First-principles data

Compound & System & Method & Remark & CQ(²⁵Mg) [MHz] \\
\hline
rock salt magnesium oxide & Ag(Mg), charge +1, spin 1, about Oh symmetry, nucleus: Mg with 6 O at 2.08 to 2.13 Å, 3.01 Å from the atom with the most spin, mean of 12 alike & PBEsol on HSE06 geometries & the sign means little, as η is near 1 & -1.30 \\